cleavage of the Si–O bond by aqueous OH⁻ in the Si(OH)F<sub>2</sub>-OSiH<sub>3</sub> cluster model of SiO<sub>2</sub>, 2 further explicit waters, etchant at 1 mol/L, associative path by PBE0-D3(BJ)/SMD//B3LYP-D4 (remark: this method missed its lab check) -> reactant-complex free energy at 25 °C, referenced to the free reactants -48.1 kJ mol⁻¹, ΔG‡(TS1) relative to separated reactants (Si–O formation + 2 H transfers, 25 °C) 5.4 kJ mol⁻¹, free energy ΔG of the reaction intermediate referenced to infinitely separated reactants (adduct, 25 °C) -60.4 kJ mol⁻¹, free energy of the second transition state (Si–O bond breaking) relative to the isolated reactants at 25 °C -12.3 kJ mol⁻¹, G(product complex) − G(separated reactants) at 25 °C -50.4 kJ mol⁻¹